Simulation summary

r²SCAN predicts that BaLi2O2 (Pnma, no. 62) has a bulk modulus of 75 GPa.

r²SCAN predicts that AcB2P2O2N5 (Pmn21) has a bulk modulus of 162 GPa.

r²SCAN predicts that GaAl3O6 (R3) has a bulk modulus of 251 GPa.

r²SCAN gives TaO(AsO4) (P212121) a bulk modulus of 57 GPa.

r²SCAN predicts that rocksalt thallium monobromide has a bulk modulus of 19 GPa. In the lab, TlBr (CsCl type, Pm-3m) shows a bulk modulus of 22.47 GPa (single crystal, 293 K, adiabatic, ultrasonic pulse).

r²SCAN gives AlLiSiO4 (Imma, no. 74) a bulk modulus of 183 GPa.

r²SCAN gives zirconium nitride fluoride (Fdd2, no. 43) a bulk modulus of 161 GPa.

r²SCAN gives ThDyAsS2 (Pnma, no. 62) a bulk modulus of 82 GPa.

r²SCAN predicts that AgSr2O2At (R-3m, no. 166) has a bulk modulus of 47 GPa.

r²SCAN predicts that thorium oxide selenide (P4/nmm, no. 129) has a bulk modulus of 125 GPa.

r²SCAN gives MgSeO3 (Pnma) a bulk modulus of 94 GPa.

r²SCAN gives magnesium orthotellurate (R3, no. 146) a bulk modulus of 151 GPa.

r²SCAN gives indium monoiodide (Fm-3m, no. 225) a bulk modulus of 16 GPa.

r²SCAN predicts that AgCuS (Cmcm) has a bulk modulus of 51 GPa.

r²SCAN gives Th2N2S (P-3m1, no. 164) a bulk modulus of 130 GPa.

r²SCAN predicts that NaReN2 (P63/mmc) has a bulk modulus of 198 GPa.